Calculated properties

| Formula | Case | Method | Remark | Mean energy over all O sites relative to the most stable form found, charge +2, each only locally relaxed [eV] | Spread (standard deviation) of the site energies over all O sites in charge state +2, each locally relaxed [eV] |
|---|---|---|---|---|---|
| an O vacancy in amorphous In2O3 | 180-atom sample no. 2 | r2SCAN meta-GGA | a learned potential made the glass; not checked against measurements | 1.21 | 0.60 |